First-principles data

Sr23Zr4GeO32 in Cm was studied in PBE0, where its formation energy per atom equals -2.9 eV/atom.
Within r²SCAN, Ni₂Na₃O₆ in C2/m is found to have a formation energy per atom of -1.1 eV/atom.
Cs₃SbO₄ in Pnma was studied in r²SCAN, where its formation energy per atom equals -1.7 eV/atom.
Cu₅S₃ in P6₃/mmc was studied in r²SCAN, where its formation energy per atom equals -0.2 eV/atom.
Within r²SCAN, alpha-MgSO₄ is found to have a formation energy per atom of -2.1 eV/atom. In the lab, it shows a formation enthalpy of -2.2195 eV/atom (298 K).
Within r²SCAN, Mg35Ir in P-6m2 is found to have a formation energy per atom of 0.0 eV/atom.
Within r²SCAN, CdCu₄Tm in F-43m is found to have a formation energy per atom of -0.3 eV/atom.
Ni11Fe2O14 in P-1 was studied in HSE06, where its formation energy per atom equals -1.5 eV/atom.
Within r2SCAN+U, ZnCu₁₆Sr₇O₂₄ in P1 is found to have a formation energy per atom of -1.5 eV/atom.
ZnCd₇Se₈S₈ in R3 was studied in r²SCAN, where its formation energy per atom equals -0.5 eV/atom.
Within r2SCAN+rVV10, SnCaTe₂ in R-3m is found to have a formation energy per atom of -1.1 eV/atom.
Re₂NiZn₂TeO₁₄ in P-31c was studied in r2SCAN+rVV10, where its formation energy per atom equals -1.5 eV/atom.
RuHfY₂ in Pnma was studied in SCAN, where its formation energy per atom equals -0.3 eV/atom.
Within SCAN, La₂O₅C in C2/c is found to have a formation energy per atom of -3.1 eV/atom.
Ti₅ScN₃ in C2/m was studied in r²SCAN, where its formation energy per atom equals -1.4 eV/atom.
ZnAlPSe in R3m was studied in r2SCAN+rVV10, where its formation energy per atom equals -0.8 eV/atom.
Within r²SCAN, La6TaO12 in R-3 is found to have a formation energy per atom of -3.5 eV/atom.
Within HSE06, HfPd₂Ba₄O₈ in Immm is found to have a formation energy per atom of -2.4 eV/atom.
W₂Ti₃NaN₆ in R-3m was studied in r²SCAN, where its formation energy per atom equals -1.3 eV/atom.
Zn₁₃Mg₁₀Cu₂Te₂₄ in Pm was studied in r²SCAN, where its formation energy per atom equals -0.7 eV/atom.
Within r2SCAN+rVV10, Ga₄ZnCo₂Ge in P4₂/m is found to have a formation energy per atom of -0.1 eV/atom.
Within r²SCAN, Ag₄Pt₅B in Cm is found to have a formation energy per atom of -0.1 eV/atom.
Within r²SCAN, Ir₅FeLa₄ in Pbam is found to have a formation energy per atom of -0.7 eV/atom.
CuP₁₅ in P2₁/c was studied in r²SCAN, where its formation energy per atom equals -0.1 eV/atom.